Simulation summary

We ran PBE on WFeCo$_3$Cu$_3$ in P-4m2 and found that its total magnetic moment per atom is 0.54 μB per atom.
As measured, unstrained NiSi (orthorhombic, Pnma) has a density of 5.97 g/cm³ (calculated from X-ray lattice constants). We ran PBE on ε-FeSi-type NiSi (ε_[111] = -3%, uniaxial) and found that its a is 4.506 angstrom, its ρ is 6.305 g/cm³, its average nearest-neighbor distance ⟨d$_{NN}$⟩ is 2.362 angstrom, its shortest Si–neighbor distance in the first coordination shell is 2.322 angstrom, its first-shell Si bond distance (max.) is 2.455 angstrom and its mean ε$_{trans}$ is 1.076 %.
We ran PBE+U on EuAg$_2$Te$_2$ in Pnma and found that its a is 11.01 angstrom, its length of lattice vector b is 4.577 angstrom and its unit-cell edge length c is 11.51 angstrom.
We ran PBE on CaCuTiO$_4$ in I4mm and found that its atomic volume is 11.2 Å³/atom.